DFT results

Within the study of adsorption in HSE06 (starting from r2SCAN's structures), a (112)-oriented surface of MoB-type WB is found to have an adsorption energy of CO by HSE06 of -1.656 eV.